Computed values

When HfYN2 in Pmmn, no. 59 is calculated with r2SCAN meta-GGA, the shear modulus is 162 GPa and the E is 390 GPa.
We ran r²SCAN+U on MgNi3O7 in R-3 and found that its shear modulus is 35 GPa and its E is 95 GPa.
We ran r2SCAN meta-GGA on ordered CsBr0.5Cl2.5 in P2_1/m, no. 11 and found that its shear modulus is 3 GPa and its E is 9 GPa.
We ran r²SCAN+U on VO2 in I4/m and found that its shear modulus is 51 GPa and its E is 137 GPa.
When Y2Bi12O26Te5Se2 in Fmm2, no. 42 is calculated with r²SCAN+rVV10, the shear modulus is 32 GPa and the E is 82 GPa.
We ran r²SCAN+U on W7O26P2 in P321, no. 150 and found that its shear modulus is 32 GPa and its E is 77 GPa.
We ran r2SCAN meta-GGA on Ga2Co4O9 in P-3c1, no. 165 and found that its shear modulus is 138 GPa and its E is 353 GPa.
We ran r2SCAN meta-GGA on stumpflite (PtSb) and found that its shear modulus is 34 GPa and its E is 95 GPa.
We ran r2SCAN meta-GGA on Os4BaSi4 in I4/m, no. 87 and found that its shear modulus is 76 GPa and its E is 200 GPa.
We ran r²SCAN+U on Mn2NiHgO6 in R3, no. 146 and found that its shear modulus is 59 GPa and its E is 160 GPa.
We ran r2SCAN meta-GGA on Ni3B in R-3c and found that its shear modulus is 56 GPa and its E is 154 GPa.
When Zn2SiO4 in I-42d, no. 122 is calculated with r2SCAN meta-GGA, the shear modulus is 47 GPa and the E is 127 GPa.
When Ti2YO5 in Pmn2_1, no. 31 is calculated with r²SCAN+U, the shear modulus is 51 GPa and the E is 131 GPa.
When W3CsBr3Cl4 in R3, no. 146 is calculated with r2SCAN meta-GGA, the shear modulus is 4 GPa and the E is 10 GPa.
Measurements on SnNiZr (F-43m) find a shear modulus of 75.1 GPa (half-Heusler, isotropic polycrystal, printed as c44, RUS) and a Young's modulus of 187.7 GPa (half-Heusler, polycrystal, RUS). When SnNiZr half-Heusler is calculated with r²SCAN+rVV10, the shear modulus is 83 GPa and the E is 207 GPa.
We ran r2SCAN meta-GGA on MgTiNi2Bi2 in I-42d and found that its shear modulus is 56 GPa and its E is 142 GPa.